Simulation summary

With PBEsol on HSE06 geometries, we obtain for Cd on Si's site in 4H-SiC (space group P63mc) (4H polytype, charge 0, spin 1, on the hexagonal site of Si, about Cs symmetry, nucleus: Si with 4 C at 1.85 to 1.89 Å, 1.85 Å from the atom with the most spin, mean of 2 alike) (remark: rough, as it's sensitive to the k-mesh; the isotropic part lacks core polarization) an isotropic HFCC of ²⁹Si of 7.95 MHz and a ²⁹Si dipolar hyperfine coupling T (A∥ = a_iso + 2T) of -0.84 MHz.

Calculations on a Ni-on-Si substitution (NiSi) in disilicon dinitride oxide (space group Cmc2_1) (charge -1, spin 3/2, about C1 symmetry, nucleus: Si with 1 O at 1.59 Å and 3 N at 1.73 to 1.74 Å, 3.15 Å from the atom with the most spin) with DFT-HSE06 (remark: the isotropic part lacks core polarization) yield an isotropic HFCC of ²⁹Si of -4.70 MHz and a ²⁹Si dipolar hyperfine coupling T (A∥ = a_iso + 2T) of -1.01 MHz.